Simulation summary

Crystal; Symmetry; Case; Functional; Result
Al6P3AsSb2; P3m1; -; r2SCAN; "hole effective mass mh* harmonically averaged over directions 0.284 m_0; GH 42.53 GPa; E_VRH 106.8 GPa; elastic constant C11 136.1 GPa; elastic constant C12 43.30 GPa"
ordered HgSe0.75Te0.25; R3m; -1% equibiaxial strain in (0001); PBEsol; cell volume per atom 30.1 Å3/atom